Computed values

crystal  space group  system  theory  remark  result
clean Ru(0001) surface  -  band of the Si-F stretch of F bonded to Ru and Si (mixed with the Si-F stretch of F bonded to Si; one mode per cell) at the reacting site before the step F* + SiF3* → SiF4 (earlier: SiF4 dissociates at its bond to F), lateral cell size 1.0 nm²  PBEsol  -  avg. bond length (stretching bonds) 1.664 Å
uncovered monoclinic ZrO2 (001)  -  etch step CHF3(g) → CF2 (near the surface, with no covalent bond to it) + F (on 2 Zr) + H (on 1 O) (CHF3 breaking its C-F bond), lateral cell area of 1.07 nm²  r²SCAN+rVV10  other bonds change too; the surface is metastable, as it has a lower form  fluorine-carbon distance in the transition-state geometry, for the bond that breaks 1.89 Å; lower limit of the imaginary vibrational frequency at the transition state 782 1/cm
clean Ti(0001)  -  reaction WCl5 → WCl4* + Cl* (dissociative adsorption), 1.19 nm² slab cell  RPBE//r²SCAN+rVV10  not checked against measurements; its electronic state is in doubt; r2SCAN+rVV10's magnetism here may be an artefact  reaction energy relative to the separated reactants -6.12 eV; reaction energy for the lowest-energy site found, from separated reactants to product -7.29 eV
BCl3 on GaAs(100)-(2×2) whose top layer is As dimers, each capped by one H  -  molecularly adsorbed at 0.78 per nm²  r²SCAN+rVV10  -  shortest interfacial B-As bond, adsorbate B to substrate As 2.13 Å; largest Δr(B–Cl) upon adsorption 0.129 Å
surface-fluorinated monoclinic HfO2(-111) (F coverage: 18.3 atoms/nm²)  -  reaction Hf(CH3COO)2* + 2 F* → Hf vacancy + HfF2(CH3COO)2(g) at a top Hf atom (originally bonded to 6 F; already out on the surface, 6.3 Å from its lattice site), 1.31 nm² supercell with the surface rebuilt  r²SCAN+rVV10  not checked against measurements; the surface has many rebuilt forms, and lower ones may exist; the surface is metastable, as it has a lower form  E_des of the etch product 3.82 eV
a-InZnO (In:Zn = 2:1)  -  O atom (bonded to 3 In at 2.04 to 2.06 Å), melt-quench model no. 7, without defects  LAK on r²SCAN geometries  such values missed their lab check; a learned potential made the glass  C_Q (e²qQ/h) of ¹⁷O 4.46 MHz
B absorbed interstitially beneath the Si/Ti mixed-terminated (131) surface of C54-type TiSi2  -  axis order a < b < c, 1.4 B·nm⁻², most stable subsurface site within the first 2.15 Å  rev-vdW-DF2  -  maximum host-atom displacement 0.92 Å; elastic energy of the host crystal 0.79 eV
Se2 W1  -  W PKA, 2H polytype, bonded to 6 Se, 150-atom cell at 0 K, r2SCAN+rVV10 lattice, recoil about 3° off [10-10] and 65° from a bonded neighbour, impact parameter 1.5 Å to the W atom 2.9 Å ahead, single trajectory at 29.7 eV recoil energy  r²SCAN molecular dynamics  -  excess potential energy over the defect-free crystal at t = 97.07 fs 18.72 eV; excess potential energy over the defect-free crystal at t = 145.83 fs 24.88 eV; excess potential energy over the defect-free crystal at t = 212.35 fs 22.82 eV; excess potential energy over the defect-free crystal at t = 317.51 fs 17.27 eV; excess potential energy over the defect-free crystal at t = 469.41 fs 18.83 eV; excess potential energy over the defect-free crystal at t = 707.26 fs 18.76 eV
Al1 Ru1  Pm-3m  ruthenium vacancy migration, self-diffusion, element-rich limits from the pure elements or the onset of spontaneous vacancy formation, other compounds neglected  optB86b-vdW on r²SCAN geometries  the same calculation in r2SCAN missed its lab check; diffusion in real samples may be far faster  Ru-rich activation energy for diffusion via equilibrium vacancies 3.81 eV; Al-rich activation energy for diffusion via equilibrium vacancies 2.55 eV
excess oxygen atom in a-TiN  -  mean of the values at each cell's most stable position  r2SCAN  a most stable site has a host atom moved to another place, and a lower one may have been missed; a learned potential made the glass  number of nearest neighbors of O 3
reactant adduct in the vapor-phase ligand-exchange step TaH2I3 + BH3 → TaH3I2 + BH2I  -  singlet spin state  PBE0-D3(BJ)//ωB97X-D3(BJ)  not checked against measurements  H(298 K) − ΣH(free reactants, 298 K) -193.5 kJ mol⁻¹
PtAl2 (amorphous)  -  formed by rapid cooling of the melt  PBEsol  a learned potential made the glass  electronic density of states at the Fermi energy 0.28 states/(eV atom); energy above the Fm-3m crystal 0.161 eV/atom